| Compound | Space group | Functional | ΔE_f [eV per atom] |
|---|---|---|---|
| Ge2NbOF7 | No. 4 | r2SCAN+rVV10 | -2.70 |
| RbBa3Zr4O12 | Im-3m | r2SCAN meta-GGA | -3.36 |
| LaCuTe2 | No. 166 | r2SCAN+rVV10 | -0.91 |
| InBrF2 | No. 154 | r2SCAN+rVV10 | -2.13 |
| Y2RhGe6 | No. 64 | r2SCAN meta-GGA | -0.65 |
| Mg3HfTa6O20 | No. 65 | HSE06 hybrid DFT | -3.02 |
| Nb8Si11As5 | Amm2 | r2SCAN meta-GGA | -0.55 |
| GeTa2O6 | No. 9 | r2SCAN meta-GGA | -2.69 |